{"formula": "orthorhombic WP", "case": "(001)-oriented surface, 12.5 Å film", "xc": "DFT-PBEsol", "nearest-neighbor distance averaged over all atoms [angstrom]": 2.444, "slab thickness between the outermost nuclei [angstrom]": 11.53, "min. internuclear distance [angstrom]": 2.409}
{"formula": "ordered Ge0.5Si0.5O2", "sg": "P-42_1m", "case": "(001)-oriented surface, 5.6 Å film", "xc": "DFT-PBEsol", "nearest-neighbor distance averaged over all atoms [angstrom]": 1.693, "slab thickness between the outermost nuclei [angstrom]": 5.707, "min. internuclear distance [angstrom]": 1.672}
{"formula": "L12 PdPt3", "case": "(111)-oriented surface, 6.9 Å film", "xc": "DFT-PBE", "nearest-neighbor distance averaged over all atoms [angstrom]": 2.784, "slab thickness between the outermost nuclei [angstrom]": 4.793, "min. internuclear distance [angstrom]": 2.780}
{"formula": "AlCu", "sg": "R-3m", "case": "(11-20)-oriented surface, 9.6 Å film", "xc": "DFT-PBEsol", "nearest-neighbor distance averaged over all atoms [angstrom]": 2.535, "slab thickness between the outermost nuclei [angstrom]": 8.307, "min. internuclear distance [angstrom]": 2.436}
{"formula": "MgIr2Si", "sg": "Fm-3m", "case": "(110)-oriented surface, 6.3 Å film", "xc": "DFT-r2SCAN", "nearest-neighbor distance averaged over all atoms [angstrom]": 2.532, "slab thickness between the outermost nuclei [angstrom]": 5.343, "min. internuclear distance [angstrom]": 2.471}
{"formula": "KAgO2", "sg": "P2_1/c", "case": "(010)-oriented surface, 5.6 Å film", "xc": "DFT-PBEsol", "nearest-neighbor distance averaged over all atoms [angstrom]": 2.119, "slab thickness between the outermost nuclei [angstrom]": 4.758, "min. internuclear distance [angstrom]": 1.904}
{"formula": "ordered Ga0.8Al0.2As", "sg": "Imm2", "case": "(100)-oriented surface, 8.1 Å film", "xc": "DFT-PBEsol", "nearest-neighbor distance averaged over all atoms [angstrom]": 2.446, "slab thickness between the outermost nuclei [angstrom]": 6.567, "min. internuclear distance [angstrom]": 2.430}
{"formula": "ordered MgSe0.25Te0.75", "sg": "P3m1", "case": "(11-20)-oriented surface, 11.3 Å film", "xc": "DFT-PBE", "nearest-neighbor distance averaged over all atoms [angstrom]": 2.689, "slab thickness between the outermost nuclei [angstrom]": 9.623, "min. internuclear distance [angstrom]": 2.495}
{"formula": "W2MoGe2Si4", "sg": "Imm2", "case": "(010) surface, 19.6 Å film", "xc": "DFT-PBE", "nearest-neighbor distance averaged over all atoms [angstrom]": 2.603, "slab thickness between the outermost nuclei [angstrom]": 18.21, "min. internuclear distance [angstrom]": 2.525}
{"formula": "MoReSe4", "sg": "Cm", "case": "sheet, 1 layer", "xc": "PBE+D3(BJ)", "nearest-neighbor distance averaged over all atoms [angstrom]": 2.515, "thickness t measured between outermost atomic centres [angstrom]": 3.609, "cell parameter a [angstrom]": 3.202, "b-axis lattice constant [angstrom]": 5.708}
{"formula": "MgTa2O6", "sg": "P4_2/mnm", "case": "(100)-oriented surface, 9.5 Å film", "xc": "DFT-PBEsol", "nearest-neighbor distance averaged over all atoms [angstrom]": 1.913, "slab thickness between the outermost nuclei [angstrom]": 9.180, "min. internuclear distance [angstrom]": 1.802}
{"formula": "Hg2STe", "sg": "P3m1", "case": "(11-20) surface, 8.8 Å film", "xc": "DFT-PBEsol", "nearest-neighbor distance averaged over all atoms [angstrom]": 2.569, "slab thickness between the outermost nuclei [angstrom]": 7.531, "min. internuclear distance [angstrom]": 2.482}
{"formula": "NdNi2Si2", "sg": "I4/mmm", "case": "(100)-oriented surface, 4.0 Å film", "xc": "DFT-PBEsol", "nearest-neighbor distance averaged over all atoms [angstrom]": 2.346, "slab thickness between the outermost nuclei [angstrom]": 2.303, "min. internuclear distance [angstrom]": 2.252}
{"formula": "GeSi4C", "sg": "Imm2", "case": "(010) surface, 3.6 Å film", "xc": "DFT-PBEsol", "nearest-neighbor distance averaged over all atoms [angstrom]": 2.075, "slab thickness between the outermost nuclei [angstrom]": 5.218, "min. internuclear distance [angstrom]": 1.806}
{"formula": "Cd3SeTe2", "sg": "P3m1", "case": "(11-20)-oriented surface, 8.9 Å film", "xc": "DFT (LDA)", "nearest-neighbor distance averaged over all atoms [angstrom]": 2.644, "slab thickness between the outermost nuclei [angstrom]": 7.359, "min. internuclear distance [angstrom]": 2.545}
{"formula": "PtSSe", "sg": "P2_1/m", "case": "2D form, 1 layer", "xc": "PBE+D3(BJ)", "nearest-neighbor distance averaged over all atoms [angstrom]": 2.430, "thickness t measured between outermost atomic centres [angstrom]": 2.666, "cell parameter a [angstrom]": 3.617, "b-axis lattice constant [angstrom]": 6.271}